Computed values

| crystal | symmetry | system | method | remark | r2SCAN activation energy for H2O dissociation from the gas phase [eV] | dissociation barrier of adsorbed H2O (r2SCAN) [eV] | energy of the H2O dissociation transition state with the r2SCAN functional [eV] |
|---|---|---|---|---|---|---|---|
| TaNb5HgBi | Cmcm | (010) slab | r²SCAN | on (010), O next to Hg, H to Hg and Nb | 1.74 | 1.96 | 1.74 |